Computed values

Au$_{2}$CuGeTe$_{4}$ [I$\bar{4}$, No. 82]; r2SCAN+rVV10; field gradient Vzz (Ge): 0.00 ×10²¹ V/m²
AuIrTiZn [P4mm, No. 99]; r2SCAN; field gradient Vzz (Ir): 1.63 ×10²¹ V/m²; field gradient's asymmetry (Ir): 0.00
Au$_{2}$PdY$_{3}$ [P4/mmm, No. 123]; r2SCAN; field gradient Vzz (Au): -0.78 ×10²¹ V/m²; field gradient's asymmetry (Au): 0.00
IrPdSb$_{4}$ [P2$_{1}$/c, No. 14]; r2SCAN; field gradient Vzz (Ir): -7.50 ×10²¹ V/m²; field gradient's asymmetry (Ir): 0.84; quadrupole coupling size (Ir): 148 MHz; highest NQR line (Ir): 82.2 MHz